Calculated properties

1. CuZnBi (space group F-43m), (110) surface, 8.7 Å film: r2SCAN+SOC (remark: doubtful: it includes the strain energy of another functional's geometry) surface formation energy 0.42 J/m²
2. WMo$_{2}$Si$_{6}$(001) surface (space group Fmmm), 13.6 Å thick: r2SCAN+SOC surface formation energy 2.29 J/m²
3. Pd$_{2}$In(100) surface (space group Pnma), 8.4 Å thick: GGA-PBEsol E$_{vac}$ − E$_{F}$ 4.37 eV
4. LaScGa$_{2}$(110) surface (space group Fm$\bar{3}$m), 7.5 Å thick: DFT-LDA DOS near E$_{F}$ (about ±0.2 eV) 1.342 states/eV per atom
5. InGaPAs(010) surface (space group Pmm2), 18.3 Å thick: r2SCAN meta-GGA electron affinity (EA) 4.21 eV
6. MgHf$_{5}$N$_{6}$(010) surface (space group C2/m), 9.5 Å thick: vdW-DF2 (remark: doubtful: it includes the strain energy of another functional's geometry) surface formation energy 2.59 J/m²
7. V$_{5}$Co$_{8}$(10$\bar{1}$1) surface (space group R$\bar{3}$m), 11.8 Å thick: PET-OMat-S (machine-learned potential) surface formation energy 2.64 J/m²
8. W$_{2}$Pt$_{3}$Pd(110) surface (space group Pmm2), 9.0 Å thick: r2SCAN meta-GGA nearest-neighbor distance averaged over all atoms 2.649 Å, film thickness (nucleus to nucleus) 6.938 Å, shortest interatomic distance d$_{min}$ 2.552 Å
9. SrCaI$_{4}$ (space group P2/m): r2SCAN+D3(BJ) hole effective mass (harmonic mean over directions) 0.779 m0
10. V4InC2Sb (space group P-6m2), Ta substituting for V (site 2 of 2), 1 in 16: HSE06 hybrid DFT DOS near E$_{F}$ (about ±0.4 eV) 0.470 states/eV per atom
11. CsSc$_{2}$F$_{7}$ (space group Cmmm), neutral F interstitial, calculated in a cell of 30 atoms: r2SCAN meta-GGA theoretical width of the largest electronic gap close to E$_{F}$ 4.492 eV, theoretical energy gap between occupied and unoccupied states 1.868 eV
12. Ca$_{2}$Cu$_{4}$SiGe(10$\bar{1}$0) surface (space group P$\bar{3}$m1), 3.5 Å thick: GGA-PBEsol surface formation energy 1.45 J/m²
13. V$_{2}$S$_{3}$(10$\bar{1}$1) surface (space group R$\bar{3}$c), 4.6 Å thick: PBEsol+DMFT largest paramagnetic-state d-shell local moment at long times 1.267 μB, largest instantaneous d-shell magnetic moment 2.132 μB
14. Ti3Sb (space group I4/mcm): HSE03 theoretical band-gap energy 0.00 eV [measured: Ti3Sb (A15, Pm-3n): band gap 0 eV (a metal, no gap)]
15. IrAl$_{3}$(0001) surface (space group P6$_{3}$/mmc), 7.7 Å thick: GGA-PBEsol surface formation energy 1.60 J/m²
16. Sr$_{3}$CaAg$_{8}$Al$_{8}$ (space group I4mm): BEEF-vdW DOS near E$_{F}$ (about ±0.4 eV) 0.522 states/eV per atom